DFT results

| Compound | Symmetry | Case | Functional | Remark | Result |
|---|---|---|---|---|---|
| TaW2Mo | P4mm | - | HSE06 | - | average DOS within approximately ±0.4 eV of the Fermi level 0.356 states/eV per atom |
| Pt2Ni8Ga | C2/m | - | HISS | - | magnetic moment 0.7 μB/atom |
| Pb3Sn2S2Se3 | R3m | - | HISS | - | calculated largest eigenvalue gap in the neighborhood of the Fermi level 0.604 eV; calculated occupied-unoccupied gap 0.604 eV |
| Pt4Pd5Zn4 | I4/m | (110)-oriented surface, 13.7-Å-thick slab | PBEsol | - | calculated band gap 0.0 eV |
| CaPdPtGe2 | Cmme | Ge-site In (In_{Ge}) (5-fold site), substitution level 1/12 | r2SCAN+SOC | - | average DOS within approximately ±0.4 eV of the Fermi level 0.435 states/eV per atom |
| Zr2CoS4 | Cm | (010)-oriented surface, 7.2-Å-thick slab | HSE06 | - | magnetic moment 0.1 μB/atom |
| Ag3Al | C2/c | (001)-oriented surface, 11.7-Å-thick slab | mBEEF | - | work function Φ 4.7 eV |
| Ta3Nb4Rh | P4/mmm | (110) surface, 11.5 Å film | HISS | - | average DOS within approximately ±0.2 eV of the Fermi level 0.864 states/eV per atom |
| VTaCSe2 | P3m1 | two-dimensional crystal, 2L | r2SCAN+D3(BJ) | - | nearest-neighbor distance averaged over all atoms 2.311 angstrom; z_max − z_min of the atomic positions 14.56 angstrom; mean interlayer spacing ⟨d⟩ 8.883 angstrom |
| Mo2P3As | Cm | (010)-oriented surface, 4.7-Å-thick slab | r²SCAN | - | surface energy σ 2.1 J/m2 |
| ZrRu35 | P-6m2 | - | r²SCAN | - | length of lattice vector a 8.146 angstrom; length of lattice vector c 8.573 angstrom |
| TaTiNbW4Cr | Cm | - | HSE06 | - | average DOS within approximately ±0.4 eV of the Fermi level 0.686 states/eV per atom |
| Sr2Ag2Ge | C2/c | (100) surface, 9.8 Å film | LDA (VWN) | - | average DOS within approximately ±0.2 eV of the Fermi level 0.493 states/eV per atom |
| GaAl4P4As | Cm | (010)-oriented surface, 3.9-Å-thick slab | HSEsol | - | calculated lowest direct band-gap energy E_dir 2.983 eV |
| Ca2Nb2O7 | C2/m | (110) surface, 10.9 Å film | sX-LDA | - | conduction band minimum below the vacuum level 2.5 eV |
| CsRbHOCl | Cm | neutral Cl vacancy, 30-atom cell, from the pure elements | PBEsol | - | ΔEf 4.4 eV |
| Mg4Ag5Bi | P4/mmm | (110)-oriented surface, 4.8-Å-thick slab | HLE17 | - | calculated band gap 0.0 eV |
| Ag2HgI4 | P-42m | Al substituting for Hg, 1 in 4 | LDA | - | energy of substitution 0.2 eV |
| Sn5Ge3Te4 | Cm | - | LDA | doubtful: it includes the strain energy of another functional's geometry | ΔEf 0.1 eV per atom |
| FeCu2In4 | Fmmm | - | PET-OMat-S (machine-learned potential) | - | mean atomic volume 19 Å³ per atom |
| Hf3NbMn8 | P3m1 | - | HSE06 | - | average DOS within approximately ±0.4 eV of the Fermi level 0.340 states/eV per atom; spin polarisation in the vicinity of the Fermi level 3.16 %; largest single-site spin moment (m_max) 3.324 Bohr magnetons |
| SrMgIn2Al | I-4m2 | - | TM | - | average DOS within approximately ±0.4 eV of the Fermi level 0.286 states/eV per atom |
| Hf3ZrC2N2 | C2/m | neutral vacancy on the Hf sublattice (V_{Hf}) (next to 3 C and 3 N), periodic cell with 32 atoms | r²SCAN | - | mean radial shift ⟨Δr⟩ of the defect's first neighbours (negative if inward) 0.124 angstrom; maximum host-atom displacement 0.150 angstrom |
| Ca3InO | P63/mmc | (11-20)-oriented surface, 10.2-Å-thick slab | HSE06 | - | average DOS within approximately ±0.2 eV of the Fermi level 0.483 states/eV per atom |
| thiospinel NiRh2S4 | - | - | OFR2 | - | calculated band gap 0.0 eV |
| In3AlP3Sb | Pm | neutral Al antisite on the In site (Al_{In}) (next to 4 P), periodic cell with 32 atoms | HSE06 | - | calculated largest eigenvalue gap in the neighborhood of the Fermi level 0.528 eV; calculated occupied-unoccupied gap 0.528 eV |
| Zr5Al3 | I4/mcm | - | r2SCAN+SOC | - | average DOS within approximately ±0.4 eV of the Fermi level 1.027 states/eV per atom |
| Hf2ZrS4Te2 | P-3m1 | neutral vacancy on the Te sublattice (V_{Te}), periodic cell with 36 atoms | r2SCAN+D3(BJ)-ATM | - | average DOS within approximately ±0.4 eV of the Fermi level 0.276 states/eV per atom |
| Ti3TaRu2 | P4/mmm | neutral Ru antisite on the Ti site (Ru_{Ti}) (8-fold site), periodic cell with 24 atoms | HSE06 | - | average DOS within approximately ±0.4 eV of the Fermi level 0.558 states/eV per atom |
| Hf2Te3Se5 | Pm | - | r²SCAN | - | incompressibility 36 GPa |
| Ca2MnWN4 | Pmn21 | neutral vacancy on the N sublattice (V_{N}) (site 2 of 3), 32-site supercell, all Δμ = 0 relative to the elemental phases | PBEsol | - | ΔEf 2.7 eV |
| Mg9Si5 | P63/m | Si-site Mn (Mn_{Si}) (site 3 of 3), substitution level 1/10 | HISS | - | average DOS within approximately ±0.4 eV of the Fermi level 0.123 states/eV per atom; spin polarisation in the vicinity of the Fermi level -19.88 %; net μ_spin per cell 4.958 Bohr magnetons; largest single-site spin moment (m_max) 4.798 Bohr magnetons |